Simulation summary

[r2SCAN] Ac2Pd2Au (Cmmm): resistivity times mean free path along worst axis = 17.2 ×10⁻¹⁶ Ω m²
[r2SCAN] Pd5AuBi (P4/mmm): resistivity times mean free path along worst axis = 12.7 ×10⁻¹⁶ Ω m²